Simulation summary

PW91 run on rocksalt gallium nitride in Fm3̄m, [111] axis strained uniaxially by +0.8% (remark: doubtful) finished: directional harmonic mean hole mass ⟨1/mh*⟩⁻¹ = 0.658 m_0 [expt.: unstrained GaN (wurtzite, P63mc): hole mass = 0.8 m_e]
r2SCAN+D3(BJ) run on In8TeSSe6 in Cm, -1.6% biaxial strain in the (100) plane finished: directional harmonic mean hole mass ⟨1/mh*⟩⁻¹ = 0.285 m_0
DFT-PBE run on ScGaO₃ in R32 (remark: doubtful) finished: directional harmonic mean hole mass ⟨1/mh*⟩⁻¹ = 1.443 m_0
mBJ run on orthorhombic ZnSiN2 in Pna21, +3% uniaxial strain along [010] finished: directional harmonic mean hole mass ⟨1/mh*⟩⁻¹ = 1.311 m_0
PBE+U run on TaNb₂VO₁₀ in Pm, under 6 GPa pressure finished: directional harmonic mean hole mass ⟨1/mh*⟩⁻¹ = 2.186 m_0
DFT (LDA) run on Be₂YN₂Cl in P6̄m2, (0001)-plane biaxial strain: +0.8% (remark: doubtful) finished: directional harmonic mean hole mass ⟨1/mh*⟩⁻¹ = 1.256 m_0
DFT-PBEsol run on BaSrHfTiO6 in P4/nmm (remark: doubtful) finished: directional harmonic mean hole mass ⟨1/mh*⟩⁻¹ = 1.207 m_0
DFT-PBEsol run on ordered Hf₀.₅Ti₀.₅O₂ in Pmmm, uniaxial ε_[100] = -3.6%, ε⊥ = 0 finished: directional harmonic mean hole mass ⟨1/mh*⟩⁻¹ = 2.617 m_0, energy relative to the unstrained structure = 24.35 meV per atom, uniaxial normal stress (compression negative) = -19.12 GPa
optB88-vdW+U run on AuCuHgI4 in P222 finished: directional harmonic mean hole mass ⟨1/mh*⟩⁻¹ = 0.360 m_0
vdW-DF-C09 run on ordered Zr₀.₅Ti₀.₅O₂ in Cmmm, (001)-plane biaxial strain: -0.5% finished: directional harmonic mean hole mass ⟨1/mh*⟩⁻¹ = 1.868 m_0
DFT-PBE run on ordered CdS₀.₁₂₅Se₀.₈₇₅ in Pm, strained +4.5% in shear between [100] and [001] finished: directional harmonic mean hole mass ⟨1/mh*⟩⁻¹ = 0.227 m_0
DFT-r2SCAN run on BeY₂P₂S in P6̄m2 finished: directional harmonic mean hole mass ⟨1/mh*⟩⁻¹ = 0.510 m_0
DFT-r2SCAN run on Mo₄SSeTe₆ in Pm finished: directional harmonic mean hole mass ⟨1/mh*⟩⁻¹ = 1.788 m_0
DFT (LDA) run on vacancy-ordered double perovskite K2PtBr6 in Fm-3m, at 2 GPa (remark: doubtful) finished: directional harmonic mean hole mass ⟨1/mh*⟩⁻¹ = 0.772 m_0
DFT-PBEsol run on NaAgI₂O₆ in Pc (remark: doubtful) finished: directional harmonic mean hole mass ⟨1/mh*⟩⁻¹ = 4.509 m_0
optB88-vdW run on SnSi₂O₆ in C222 (remark: doubtful) finished: directional harmonic mean hole mass ⟨1/mh*⟩⁻¹ = 1.794 m_0
DFT-r2SCAN run on high cristobalite (silica) (remark: doubtful) finished: directional harmonic mean hole mass ⟨1/mh*⟩⁻¹ = 1.542 m_0
PBE+D3 run on Sb₃AsSe₃ in R3m, [11̄00] axis strained uniaxially by +2.4% (remark: doubtful) finished: directional harmonic mean hole mass ⟨1/mh*⟩⁻¹ = 0.759 m_0
DFT-PBE run on Al₄P₂AsSb in Cm, [010] axis strained uniaxially by -3% finished: directional harmonic mean hole mass ⟨1/mh*⟩⁻¹ = 0.253 m_0, energy relative to the unstrained structure = 7.375 meV per atom, uniaxial normal stress (compression negative) = -3.347 GPa
DFT-PBE run on Cs₂Sn₂Cl₃Br₃ in P4̄m2 finished: directional harmonic mean hole mass ⟨1/mh*⟩⁻¹ = 0.088 m_0
DFT (LDA) run on GeBi₄Te₇ in P3̄m1 finished: directional harmonic mean hole mass ⟨1/mh*⟩⁻¹ = 0.080 m_0
DFT (LDA) run on La3YO6 in R-3, -2% biaxial strain in the (0001) plane (remark: doubtful) finished: directional harmonic mean hole mass ⟨1/mh*⟩⁻¹ = 4.205 m_0
DFT (LDA) run on ScNbO4 in P-4m2, at 4 GPa finished: directional harmonic mean hole mass ⟨1/mh*⟩⁻¹ = 1.296 m_0
DFT-r2SCAN run on GaAl5P6 in P3m1 finished: directional harmonic mean hole mass ⟨1/mh*⟩⁻¹ = 0.358 m_0